amorphous indium gallium zinc oxide with an atomic ratio of In:Ga:Zn = 3:2:1, In atom (with a share of the trapped electrons; neighbours O at 2.11, 2.18, 2.21 and 2.37 Å; nearest metal In at 2.88 Å; 5.15 Å from the defect) at interstitial H (charge -1; as a hydroxyl; nearest metals Zn at 2.4 Å, Zn at 2.6 Å, Ga at 2.7 Å, In at 2.7 Å and In at 3.0 Å)
functional: HSE06 ΔSCF on r²SCAN geometries
remark: not checked against measurements; a learned potential made the glass; metals trap two of the electrons, and in HSE06 such forms are almost never as stable as charge +1; includes a lasting rearrangement of the glass; without the cell's charged background, about 0.2 eV higher per unit of positive charge
core-level In 3d binding-energy shift (relative to its element's mean in the defect-free film): -0.10 eV

amorphous In-Ga-Zn oxide (In:Ga:Zn = 3:1:1), In atom (neighbours O at 2.10, 2.12, 2.16, 2.16, 2.18 and 2.59 Å; nearest metal Zn at 2.90 Å; 2.96 Å from the defect) at interstitial H (charge +1; as a hydroxyl; nearest metals Ga at 2.4 Å, Zn at 2.4 Å, Zn at 2.7 Å, In at 3.0 Å and In at 3.2 Å)
functional: LAK ΔSCF on r²SCAN geometries
remark: not checked against measurements; a learned potential made the glass; without the cell's charged background, about 0.2 eV higher per unit of positive charge
core-level In 3d binding-energy shift (relative to its element's mean in the defect-free film): -0.18 eV

amorphous SiO2/amorphous InGaZnO4 heterostructure, In atom (bonded to 5 O at 2.01 to 2.33 Å; 4.0 Å from the defect's centre; 0.7 Å into the amorphous SiO2 from the interface) at an O vacancy with added N (charge +5; 2.1 Å into the amorphous InGaZnO4 from the interface) in a stack
functional: HSE06 ΔSCF
remark: atoms' shifts narrowly missed their lab check; one small model of the interface; includes a wider rearrangement of the stack; an unsure alignment; atoms move off their sites; the passivant doesn't stay bonded at the defect
core-level In 3d binding-energy shift (relative to the same atom without the defect): 2.25 eV

amorphous In2O3, In atom (with a share of the trapped electrons; neighbours O at 2.07, 2.11, 2.26 and 2.28 Å; nearest metal In at 3.14 Å; 1.95 Å from the defect) at an O vacancy (charge 0; the missing O was bonded to 4 In; nearest metals In at 2.0 Å, In at 2.2 Å, In at 2.5 Å, In at 2.5 Å and In at 3.4 Å)
functional: r²SCAN ΔSCF
remark: not checked against measurements; a learned potential made the glass; it may ionize in a larger cell
core-level In 3d binding-energy shift (relative to its element's mean in the defect-free film): -0.62 eV

amorphous InZnO_x (In/Zn = 5/1), In atom (with a share of the trapped electrons; neighbours O at 2.17, 2.24, 2.25 and 2.26 Å; nearest metal In at 2.86 Å; 1.8 Å from the defect) at an O vacancy with one H 2.1 Å away (charge -1; as H on metal; the missing O was bonded to 3 In; the metals nearest to the vacant site are In at 1.7 Å, In at 1.8 Å, In at 2.2 Å, In at 3.6 Å and In at 3.9 Å)
functional: r²SCAN ΔSCF
remark: not checked against measurements; a learned potential made the glass; the structure isn't a minimum in HSE06; metals trap two of the electrons, and in HSE06 such forms are almost never as stable as charge +1; without the cell's charged background, about 0.2 eV higher per unit of positive charge
core-level In 3d binding-energy shift (relative to its element's mean in the defect-free film): 0.04 eV

amorphous InZnO_x (In/Zn = 1/1), In atom (with a share of the trapped electrons; neighbours O at 2.19, 2.23, 2.25, 2.36 and 2.62 Å; nearest metal Zn at 2.95 Å; 1.92 Å from the defect) at an O vacancy (charge 0; the missing O was bonded to 1 In and 3 Zn; nearest metals In at 1.9 Å, Zn at 2.0 Å, Zn at 2.3 Å, Zn at 2.4 Å and In at 2.9 Å)
functional: HSE06 ΔSCF on r²SCAN geometries
remark: not checked against measurements; a learned potential made the glass; it may ionize in a larger cell
core-level In 3d binding-energy shift (relative to its element's mean in the defect-free film): -0.58 eV

amorphous In-Ga oxide (In:Ga = 1:1), In atom (neighbours O at 2.12, 2.15, 2.19, 2.20 and 2.39 Å; H at 1.80 Å; nearest metal In at 3.27 Å; 1.8 Å from the defect) at interstitial H (charge -1; as H on metal; nearest metals In at 1.8 Å, In at 2.1 Å, In at 3.1 Å, Ga at 3.3 Å and Ga at 3.3 Å)
functional: HSE06 ΔSCF on r²SCAN geometries
remark: not checked against measurements; a learned potential made the glass; usually not the lowest form at this charge; includes a lasting rearrangement of the glass; without the cell's charged background, about 0.2 eV higher per unit of positive charge
core-level In 3d binding-energy shift (relative to its element's mean in the defect-free film): -0.38 eV